Computed values

Calculations on (111) cleavage through a layer of interstitial H in Rh [Fm-3m] (31.98 H atoms/nm² (2 per primitive in-plane cell), charge-neutral supercell, cleaved between atomic layers 2.19 Å apart) with PBEsol on rescaled r2SCAN geometries (remark: the guests' form in the crystal is probably only metastable) yield a change in relaxed work of separation per H atom (bulk-to-surface segregation energy, negative if embrittling) of -0.72 eV and a relative shift of the relaxed separation work from the pure-crystal value of -76.3 %.

With r2SCAN+rVV10 on r2SCAN geometries, we obtain for interstitial Rh in amorphous As2Se3 (charge state 0, averaged over the lowest-energy site in each cell) (remark: not checked against measurements; a learned potential made the glass; the guest binds to a flaw of the glass in some cells) an E_sol vs. bulk Rh of -0.37 eV and an E_sol vs. isolated Rh atom of -6.16 eV.

Calculations on a C atom (in C3H9Pt; bonded to 3 H and Pt; C-Pt 2.13 Å; one of 2 alike) of reacted Pt(MeCp)Me3 (split into C3H9Pt (on Al) and C6H7 (on Al)) on bare (111)-oriented aluminum surface (0.91 nm⁻² coverage) with PBEsol ΔSCF on r2SCAN+rVV10 geometries (remark: its lab check passed, but had no case like this; other products may be lower) yield a C 1s core-level binding energy (CLBE, Fermi-level reference, aligned to one measured peak) of 283.56 eV.

Calculations on the ligand transfer F* + AlCl(CH3)2 → CH3* + AlFCl(CH3), which hands CH3 to a top Al atom (originally bonded to 5 F; already with 1 CH3 in place of as many F) on alpha-AlF3 (01-12), 5-fold coordinated site (1.92 nm² slab cell) with r2SCAN+rVV10 (remark: the saddle covers only part of the step) yield a C-Al separation at the saddle point (bond formed in the reaction) of 3.99 Å, an Al-F separation at the saddle point (bond formed in the reaction) of 3.03 Å, an aluminum-carbon distance in the transition-state geometry, for the bond that breaks of 2.07 Å, a r‡(F-Al), shorter of two cleaved bonds of 1.79 Å, a F-Al distance at the transition state, a bond that the reaction breaks, longer of two of 1.82 Å and a lower bound on the imaginary frequency of the first-order saddle point of 80 cm⁻¹.

Calculations on InMe3 adsorbed on GaN(0001), with three Cl for every four top Ga atoms (coverage 0.95 × 10¹⁴ cm⁻², molecular state) with r2SCAN+rVV10 (remark: partly dissociated, with a bond stretched by over 18%; the slab has an unscreened polarization field; a bond of the surface opens) yield a slab deformation energy of 1.96 eV, an energy cost of distorting the adsorbate from its free geometry to its adsorbed geometry of 2.02 eV, an adsorbate-surface interaction energy E_int at the adsorbed geometry of -5.19 eV and a non-local dispersion part of the adsorption energy of -0.42 eV.

Calculations on a C atom (in C6H18N3Ti; bonded to 3 H and N; one of 6 alike) of the adsorbed product of the step O-H* + Ti(NMe2)4 → O-Ti(NMe2)3* + HNMe2 on OH-covered 4H-SiC (0001) face (one OH per topmost silicon atom) (1.02 nm⁻² coverage) with PBEsol ΔSCF on r2SCAN+rVV10 geometries (remark: its lab check passed, but had no case like this; an idealized termination; the product may have lower forms) yield a binding energy Eb of the carbon 1s level with respect to the vacuum level of the surface without adsorbates (calibrated to one measured line) of 290.42 eV and a C 1s binding energy shift relative to the substrate peak of 2.55 eV.

Calculations on the reaction Co(tmeda)Cl2* → Co(CH3N(CH2)CH2CH2N(CH3)CH3)Cl2* + H* on Co/Si-terminated CoSi(100) precovered with 2.6 N(CH3)2 per nm² (1.56 nm² cell, tmeda: tetramethylethylenediamine) with RPBE//rev-vdW-DF2 (remark: the barrier may be far too high, as the path may not begin at the reactant's lowest pose; the clean surface was searched harder than the layer; it binds differently on the clean surface) yield an ETS(covered) − ETS(clean), both relative to the gas phase of 2.98 eV.

With r2SCAN+rVV10//rev-vdW-DF2, we obtain for NO adsorbed on Mo(110) precovered with 1.1 PhMe per nm² (1.75 nm² cell) (remark: the same calculation in rev-vdW-DF2 missed its lab check on clean surfaces; the clean surface's cell may differ in width) an adsorption energy penalty vs. the clean surface (positive = weaker binding) of -0.05 eV.

With LAK ΔSCF on r2SCAN geometries, we obtain for an O atom (neighbours Zn at 1.90 Å (which has 4 O), Zn at 1.95 Å (4 O), In at 2.20 Å (5 O), In at 2.32 Å (6 O); 2.52 Å from the defect) at an O vacancy with one H 3.4 Å away (charge -1; as H on metal; the missing O was bonded to 1 In, 1 Ga and 2 Zn; the metals nearest to the vacant site are In at 1.4 Å, In at 2.1 Å, In at 2.1 Å, Zn at 3.0 Å and Ga at 3.4 Å) in amorphous In-Ga-Zn oxide (In:Ga:Zn = 4:2:3) (remark: not checked against measurements; a learned potential made the glass; metals trap two of the electrons, and in HSE06 such forms are almost never as stable as charge +1; without the cell's charged background, about 0.2 eV higher per unit of positive charge) a XPS chemical shift ΔEb of the O 1s level relative to its mean in the defect-free film of -0.70 eV.

Calculations on the cleavage of the In–As bond by aqueous HF2⁻ in the In(OH)2(H2O)-AsH2 cluster model of InAs (with 3 extra explicit water molecules and 1 M etchant, route where the new group first attaches to the metal) with PBE0-D3(BJ)/SMD//B3LYP-D4 (remark: this method missed its lab check; the vibrations don't confirm a saddle; includes the metal's uptake of water; the metal may hold too few waters) yield a ΔG‡ of TS4 (In–As bond scission) measured from the separated reactants at 25 °C of 37.8 kJ mol⁻¹.

Calculations on interstitial O near the interface of amorphous HfO2 on monolayer MoS2 (0.1 Å into the monolayer MoS2 from interface 1, bonded to 1 S at charge 0, bonded to 1 H + 1 Hf at charge -2, Fermi level at the VBM of monolayer MoS2, against O2 molecules) with HISS (remark: one site in one model; not checked against measurements) yield an E_form(q = 0) of -0.65 eV.

Calculations on a Pb adatom on W(110) with r2SCAN+rVV10 yield a shortest distance to an W atom at the most stable adsorption site of 2.87 Å, a had at the global-minimum site (zero at the clean surface's outermost atom) of 2.35 Å, a Bader charge at the preferred adsorption site of 0.05 e and a magnitude of the adatom's Hirshfeld magnetic moment (spin only) at the lowest-energy site of 0.00 Bohr magnetons.

Calculations on an H atom (neighbours In at 1.85 Å (which has 5 O), In at 2.05 Å (5 O), In at 2.13 Å (6 O); nearest O at 2.39 and 2.40 Å) at interstitial H (charge -1; as H on metal; nearest metals In at 1.8 Å, In at 2.0 Å, In at 2.1 Å, Ga at 3.2 Å and In at 3.5 Å) in amorphous In-Ga-O with In:Ga = 2:1 with HSE06 on r2SCAN geometries (remark: such values missed their lab check, which had only other elements; a learned potential made the glass; usually not the lowest form at this charge; the sign means little, as η is near 1) yield a NQCC C_Q for ²H of -0.045 MHz and a quadrupolar asymmetry parameter ηQ of 0.91.

Calculations on Pd_{i} in ordered In0.25Al0.75As [P-43m] (ordered phase of the alloy, optimal growth conditions for incorporation, Pd chemical potential -0.75 eV relative to its elemental reference) with r2SCAN with HSE06 band edges (remark: a lower state may be missing; not converged with the cell's size; the defect may not keep this charge in a larger cell; not checked against measurements) yield a formation energy E_f of the defect with charge +2 for a Fermi level at the top of the valence band of 1.52 eV.

With r2SCAN-D4/SMD//B3LYP-D4, we obtain for the cleavage of the Sn–O bond by aqueous HF2⁻ in the SnF3-OSn(OH)3 cluster model of SnO2 (with 3 extra explicit water molecules and 1 M etchant, route where the new group first attaches to the metal) (remark: this method missed its lab check; includes the metal's uptake of water; the metal may hold too few waters; forms with a further bridge, which can be much lower, were left out) a Gibbs free energy change from the separated reactants to the product complex at 25 °C of -218.4 kJ mol⁻¹.

With harmonic transition-state theory on optB88-vdW//rev-vdW-DF2, we obtain for NiCl2* dissociation to NiCl* and Cl* on the Al/Ni-terminated NiAl(110) surface at a preadsorbed CH3 coverage of 7.5 nm⁻² (slab cell with a surface area of 0.94 nm²) (remark: the same calculation in rev-vdW-DF2 missed its lab check on clean surfaces' barriers; the layer rearranges into a lower form than its reference; an adsorbed state may be short-lived; the layer has a lower arrangement that the search missed; the saddle has no imaginary mode on a rigid slab; the layer rearranges into a higher form than its reference, and a lower one may exist; the barrier may be too low, as DFT didn't follow the whole path) a log10 of the reverse rate constant in s⁻¹ at 300 °C, per site at unit coverages of -0.8.

With rev-vdW-DF2, we obtain for the band of the rock of CH3 bonded to N (the 3rd highest in wavenumber of 3 such; one mode per cell) at the reacting site after the step SiMe3(NMe2) → SiMe3* + NMe2* on Cu(111) with no preadsorbed species (0.9 nm² per periodic cell) (remark: such values missed their lab check in r2SCAN+rVV10; the product may have lower forms) a harmonic wavenumber of 1054 cm⁻¹.

With HSE06 ΔSCF on r2SCAN geometries, we obtain for an In atom (with a share of the trapped electrons; neighbours O at 2.11, 2.16, 2.16 and 2.20 Å; nearest metal Zn at 2.58 Å; 2.67 Å from the defect) at interstitial H (charge -1; as a hydroxyl; nearest metals Ga at 2.5 Å, In at 2.6 Å, In at 2.7 Å, Zn at 2.8 Å and In at 2.8 Å) in amorphous mixed oxide of indium, gallium and zinc in the atomic proportions 3:1:1 (remark: not checked against measurements; a learned potential made the glass; it may ionize in a larger cell; metals trap two of the electrons, and in HSE06 such forms are almost never as stable as charge +1; without the cell's charged background, about 0.2 eV higher per unit of positive charge) a XPS chemical shift ΔEb of the In 3d level relative to its mean in the defect-free film of -0.86 eV.

With DFT-r2SCAN, we obtain for Ga at the coincidence interface of Cu(111) with N-terminated TiN(111) (one solute atom per 0.66 nm², matched at 4:3 surface cells, rotated by 30°, TiN strained by -2.4% and -2.4%) (remark: not checked against measurements; an idealized interface, with no sites tried inside the TiN) a solute free-surface segregation energy, Cu fracture surface vs bulk Cu substitutional site (negative if favourable) of -0.48 eV.

Calculations on an O atom (bonded to 2 Al at 1.84 to 1.88 Å and 2 W at 2.14 to 2.23 Å; 2.8 Å from the defect's centre; 1.7 Å into the amorphous Al2O3 from the electrode's outer plane) at H on O's site (1.5 Å into the amorphous Al2O3 from the electrode's outer plane) in a stack of amorphous Al2O3 between W(110) electrodes with 6.2 more O per nm² with PBEsol ΔSCF on r2SCAN geometries (remark: atoms' shifts narrowly missed their lab check; one small model of the interface; the stack has a lower, rebuilt form; includes a wider rearrangement of the stack; atoms move off their sites; the oxide's binding energies are probably too high) yield an O 1s core-electron binding energy (CEBE) from the Fermi level, with one-line calibration to experiment of 531.64 eV.

With DD-PBE0 on HSE06 geometries, we obtain for N on C's site next to N on C's site in C [Fd-3m] (charge +1, spin 1/2, about D3d symmetry, nucleus: C with 4 C at 1.53 to 1.54 Å, 2.92 Å from the atom with the most spin, mean of 6 alike) a ¹³C isotropic hyperfine parameter a_iso of 0.55 MHz, a b(¹³C) (where A∥ = a + 2b) of 0.49 MHz and a Voronoi spin population of the atom of 0.000 electrons.

With DFT-r2SCAN, we obtain for Be_{i} in Si2Ti [Cmcm] (remark: not checked against measurements) a Be defect formation energy (reference: elemental bulk Be) of 1.67 eV.

Calculations on a Si dangling bond (backed by three Si, a centre of the Pb family) near the interface of SiO2 layer on Si0.75Ge0.25(110) strained to match silicon in-plane (0.7 Å into the Si0.75Ge0.25 from interface 2, total charge -1, reaction: Si-H → H in one of that atom's back bonds) with DFT-HSE06 (remark: one path at one site in one model; a carrier stays in the bands, so the reacting atoms have another charge; this method missed its lab check) yield a forward reaction barrier of 1.99 eV.

With ωB97M-V//ωB97X-D3(BJ), we obtain for the gas-phase ligand exchange HfF4 + SiCl(CH3)3 → HfClF3 + SiF(CH3)3 (remark: not checked against measurements) an activation enthalpy ΔH‡ at 298 K for the singlet pathway from isolated reactants of 26.7 kJ mol⁻¹.

Calculations on WH(O)Cl3 + SiH4 → WH2(O)Cl2 + SiH3Cl (gas-phase ligand exchange) with transition-state theory with Eckart tunneling on r2SCAN-D4//ωB97X-D3(BJ) (ωB97X-V for some structures) (remark: not checked against measurements; part of the path wasn't followed, so the barrier may be higher) yield a log10(k∞/cm³ molecule⁻¹ s⁻¹) at 100 °C of -24.3, a log10(k∞/cm³ molecule⁻¹ s⁻¹) at 200 °C of -22.1, a log10(k∞/cm³ molecule⁻¹ s⁻¹) at 300 °C of -20.6 and a log10(k∞/cm³ molecule⁻¹ s⁻¹) at 400 °C of -19.5.

Calculations on an O atom (bonded to 4 Zn at 1.93 to 2.20 Å) in amorphous In-Zn-O with In:Zn = 1:5 (sample 3, generated by quenching, no defect introduced) with LAK on r2SCAN geometries (remark: such values missed their lab check; a learned potential made the glass) yield a C_Q(¹⁷O) of 3.89 MHz.

Calculations on the reaction Mo(N(CH3)2)3(NH2)* + H* → Mo(N(CH3)2)2(NH2)* + HN(CH3)2* on Mo/N-terminated β-Mo2N(001) with rev-vdW-DF2 (remark: this method puts whole depositions too far uphill) yield a reaction energy for separately adsorbed reactants and products of -0.06 eV.

With r2SCAN+rVV10, we obtain for Zn5 adsorbed on single-layer 1T-HfS2 (energetically best mounded or standing shape) a minimum Zn–Zn distance within the cluster of 2.33 Å, a distance to the nearest surface S atom of 2.44 Å, an overall charge state of the cluster from Bader charge analysis of 1.37 e, a net Hirshfeld spin moment of the cluster of 0.0 Bohr magnetons and a binding energy of the cluster to the surface, relative to the free cluster in the same frozen geometry (positive if bound) of 3.23 eV.

With G0W0@r2SCAN + r2SCAN+rVV10 relaxation energies, we obtain for Bi on Al's site in cubic AlSb (remark: spin-orbit coupling matters here, and is left out; a charge may not be stable; not converged with the cell's size; not checked against measurements) a transition level ε(2+/+) measured from the VBM of 0.26 eV.

Calculations on the aqueous reaction Al(OH)2(H2O)-OSi(OH)3 + HF (Al–O cleavage, Al silicate cluster model) (with 3 extra explicit water molecules and 1 M etchant, route where the new group first attaches to the metal) with DLPNO-CCSD(T)/CBS//B3LYP-D4 plus ωB97M-V/SMD solvation (remark: this method missed its lab check; includes the metal's uptake of water; the metal may hold too few waters; forms with a further bridge, which can be much lower, were left out) yield a Gibbs free energy change from the separated reactants to the product complex at 25 °C of -31.4 kJ mol⁻¹.

With DFT-r2SCAN, we obtain for an O atom (bonded to 3 In; 2.83 Å from the defect) at an O vacancy holding one H (charge +1; as H on metal; the missing O was bonded to 4 In; nearest metals In at 2.1 Å, In at 2.1 Å, In at 2.4 Å, In at 2.5 Å and In at 3.5 Å) in amorphous In2O3 (a-In2O3) (remark: such values missed their lab check; a learned potential made the glass) a C_Q(¹⁷O) of 4.85 MHz and a quadrupolar asymmetry parameter ηQ of 0.60.

With DFT-HSE06, we obtain for a normal Ge–Ge bond carrying an added N atom close to the Ge(001)/GeO2 interface (in the germanium, 1.1 Å away from interface 1) (remark: one site in one model; not checked against measurements) an Eb(N) at constant q = 0 (vs. free N atom, Eb > 0 means bound) of 3.34 eV.